GaCd$_{2}$LiS$_{4}$ [#82] by PBEsol -> volume 22 A^3/atom
AlAu$_{2}$ [#194] by r2SCAN -> volume 17 A^3/atom
Ti8Ru [I4/mmm], at 12 GPa by PBEsol -> volume 15 A^3/atom
Hf2ZrO [Cc], +1% biaxial strain in the (001) plane by PBEsol -> volume 17 A^3/atom
BiAgRb$_{2}$Br$_{6}$ [#225] by r2SCAN -> volume 36 A^3/atom
CoAlNb [#194] by HSE06 (remark: doubtful: a missing or small moment may come from starting with too little spin, or none) -> volume 14 A^3/atom
Na$_{3}$Ba$_{3}$Sb$_{2}$Bi [#189] by HSE06 -> volume 36 A^3/atom
ZnCd$_{3}$S$_{3}$Te [#156], at 4 GPa by Stillinger-Weber (force field) -> volume 24 A^3/atom
NbHf$_{2}$Se$_{2}$Te$_{4}$ [#156], under biaxial strain of +4.5% in the (0001) plane by rev-vdW-DF2 -> volume 29 A^3/atom
Ni$_{3}$Ir$_{3}$Hf$_{2}$ [#47], under biaxial strain of +0.75% in the (010) plane by PBEsol -> volume 14 A^3/atom
AlW$_{4}$Ta$_{5}$ [#123] by LDA -> volume 16 A^3/atom
BaCaSnBiO6 [F-43m], at 3 GPa by r2SCAN -> volume 15 A^3/atom